{"formula": "MgO6PdTe", "sg": "P312", "xc": "NEVPT2", "Ni²⁺ ³A_2 → ³T_2 transition energy [eV]": 0.78, "E(³T_1(F)) of Ni²⁺ [eV]": 1.33, "Ni²⁺ ³A_2 → ³T_1(P) transition energy [eV]": 3.03}